Calculated properties

We ran PBEsol + SOC on L12 LaTl$_{3}$ and found that its temperature coefficient of resistivity at 300 K is 0.34 % per K, its specific electrical resistance at 77 K is 8.7 μΩ·cm, its lowest 8 nm nanowire resistivity among the three axes at 300 K is 58 μΩ·cm, its 300 K current-weighted mean free path of conduction electrons is 4.6 nm, its τ$_{Drude}$ (300 K) is 6.0 fs and its electronic part of the thermal conductivity at 300 K derived from the electrical resistivity via the W–F law is 19 W m-1 K-1.
When TaW (Cm) is calculated with DFT-r2SCAN, the temperature coefficient of resistivity at 300 K is 0.36 % per K, the specific electrical resistance at 77 K is 1.4 μΩ·cm, the lowest 8 nm nanowire resistivity among the three axes at 300 K is 17 μΩ·cm, the 300 K current-weighted mean free path of conduction electrons is 10 nm, the τ$_{Drude}$ (300 K) is 13 fs and the electronic part of the thermal conductivity at 300 K derived from the electrical resistivity via the W–F law is 82 W m-1 K-1.
When C15 LaNi$_{2}$ (No. 227) is calculated with DFT-r2SCAN, the temperature coefficient of resistivity at 300 K is 0.35 % per K, the specific electrical resistance at 77 K is 6.8 μΩ·cm, the lowest 8 nm nanowire resistivity among the three axes at 300 K is 43 μΩ·cm, the 300 K current-weighted mean free path of conduction electrons is 5.0 nm, the τ$_{Drude}$ (300 K) is 11 fs and the electronic part of the thermal conductivity at 300 K derived from the electrical resistivity via the W–F law is 22 W m-1 K-1.
We ran DFT-r2SCAN on YMgIn (P-62m) and found that its temperature coefficient of resistivity at 300 K is 0.35 % per K, its specific electrical resistance at 77 K is 6.4 μΩ·cm, its lowest 8 nm nanowire resistivity among the three axes at 300 K is 45 μΩ·cm, its 300 K current-weighted mean free path of conduction electrons is 26 nm, its τ$_{Drude}$ (300 K) is 47 fs and its electronic part of the thermal conductivity at 300 K derived from the electrical resistivity via the W–F law is 20 W m-1 K-1.
We ran PBEsol + SOC on CaPt$_{3}$P (calcium platinum phosphide) (No. 129) and found that its temperature coefficient of resistivity at 300 K is 0.35 % per K, its specific electrical resistance at 77 K is 14 μΩ·cm, its lowest 8 nm nanowire resistivity among the three axes at 300 K is 65 μΩ·cm, its 300 K current-weighted mean free path of conduction electrons is 3.5 nm, its τ$_{Drude}$ (300 K) is 6.0 fs and its electronic part of the thermal conductivity at 300 K derived from the electrical resistivity via the W–F law is 11 W m-1 K-1.
We ran PBEsol + SOC on the Hf-In compound Hf$_{3}$In (No. 221) and found that its temperature coefficient of resistivity at 300 K is 0.35 % per K, its specific electrical resistance at 77 K is 6.1 μΩ·cm, its lowest 8 nm nanowire resistivity among the three axes at 300 K is 49 μΩ·cm, its 300 K current-weighted mean free path of conduction electrons is 4.9 nm, its τ$_{Drude}$ (300 K) is 12 fs and its electronic part of the thermal conductivity at 300 K derived from the electrical resistivity via the W–F law is 23 W m-1 K-1.
When Ti$_{2}$P (titanium phosphide) (No. 189) is calculated with DFT-r2SCAN, the temperature coefficient of resistivity at 300 K is 0.39 % per K, the specific electrical resistance at 77 K is 15 μΩ·cm, the lowest 8 nm nanowire resistivity among the three axes at 300 K is 160 μΩ·cm, the 300 K current-weighted mean free path of conduction electrons is 2.0 nm, the τ$_{Drude}$ (300 K) is 6.5 fs and the electronic part of the thermal conductivity at 300 K derived from the electrical resistivity via the W–F law is 5.0 W m-1 K-1.
When LaGa2Al2 (I4/mmm) is calculated with DFT-r2SCAN, the temperature coefficient of resistivity at 300 K is 0.36 % per K, the specific electrical resistance at 77 K is 3.4 μΩ·cm, the lowest 8 nm nanowire resistivity among the three axes at 300 K is 28 μΩ·cm, the 300 K current-weighted mean free path of conduction electrons is 6.7 nm, the τ$_{Drude}$ (300 K) is 8.5 fs and the electronic part of the thermal conductivity at 300 K derived from the electrical resistivity via the W–F law is 35 W m-1 K-1.